[PBE0-D3(BJ)//ωB97X-D3(BJ)] the gas-phase ion-pair formation e⁻ + SnMe3(Me-amd) → SnMe3⁺ + Me-amd⁻ + e⁻, Me-amd: N,N'-dimethylacetamidinato (remark: not checked against measurements): thermochemical onset at 0 K = 7.72 eV
[PBE0-D3(BJ)//ωB97X-D3(BJ)] dissociative attachment process e + PH2(NCO) → H⁻ + PH(NCO) in the gas phase (remark: not checked against measurements): thermochemical onset at 0 K = 2.50 eV
[PBE0-D3(BJ)//ωB97X-D3(BJ)] the gas-phase dissociative electron attachment e⁻ + SnCl3(dmae) → SnCl3 + dmae⁻, dmae: 2-dimethylaminoethoxo (remark: not checked against measurements): thermochemical onset at 0 K = 1.86 eV
[B2GP-PLYP-D3(BJ)//ωB97X-D3(BJ)] gas-phase dissociative electron attachment e⁻ + MoCp(CO)3 → Mo(CO)3⁻ + Cp (remark: not checked against measurements): thermochemical onset at 0 K = 2.71 eV
[r2SCAN-D4//ωB97X-D3(BJ)] gas-phase dissociative ionization e⁻ + AlMe(O2CH) → Al(O2CH) + CH3⁺ + 2 e⁻ (remark: not checked against measurements): thermochemical onset at 0 K = 12.16 eV
[r2SCAN-D4//ωB97X-D3(BJ)] dipolar dissociation (DD) channel e⁻ + RuClBr → Br⁻ + [RuCl]⁺ + e⁻ (gas phase) (remark: not checked against measurements): thermochemical onset at 0 K = 8.42 eV
[B2GP-PLYP-D3(BJ)//ωB97X-D3(BJ)] the gas-phase dissociative electron attachment e⁻ + SiF2BrI → SiF2I⁻ + Br (remark: not checked against measurements): thermochemical onset at 0 K = 1.15 eV
[PBE0-D3(BJ)//ωB97X-D3(BJ)] gas-phase reaction e + AlCl(NiPr2) → NiPr2⁺ + AlCl⁻ + e (ion-pair formation, rearranged cation) (remark: not checked against measurements): thermochemical onset at 0 K = 6.76 eV